| Formula | Symmetry | System | Functional | Remark | Calculated energy gap [eV] | lab value |
|---|---|---|---|---|---|---|
| tetragonal In$_{4}$SnGeS$_{2}$ | I-4 | - | DFT (r2SCAN) | doubtful: the gap is so narrow that the bands may be crossed or inverted | 0.1 | - |
| rhombohedral zinc oxide (ZnO) | R3m | - | HISS+SOC | - | 3.4 | ZnO (P63mc): band gap 3.2 eV (300 K) |
| rubidium sodium scandium chloride (Rb2NaScCl6) | Fm-3m | in the Rb2NaAlCl6 lattice | DFT-PBEsol | - | 4.0 | - |
| ZrTi2SnS8 | P2/m | +1.5% biaxial strain in the (001) plane | HSE12s | - | 0.6 | - |
| Cs2ThBr2Cl3I | Fmm2 | - | HISS | - | 5.1 | - |
| VF2Cl2 | P2/c | at 6 GPa | HISS | - | 2.5 | - |
| tetragonal gold aluminum silicide (AuAl$_{4}$Si) | P4/mmm | - | hybrid DFT (HSE06) | - | 0.0 | - |
| Sr3CaRh4Sn4 | I4mm | - | hybrid DFT (HSE06) | - | 0.0 | - |
| tetragonal Ag-Cu-Al compound AgCuAl$_{6}$ | P4/mmm | - | rSCAN | - | 0.0 | - |
| cubic Ca-La-Au-In compound CaLaAuIn | F-43m | - | AM05 | - | 0.0 | - |
| tetragonal Fe-Ni-Ga compound Fe$_{3}$Ni$_{4}$Ga | P4/mmm | - | DFT (r2SCAN) | - | 0.0 | - |
| monoclinic iridium tin selenide (IrSnSe$_{4}$) | C2/m | (100)-plane biaxial strain: +1.6% | HSE06+D3(BJ) | - | 0.0 | - |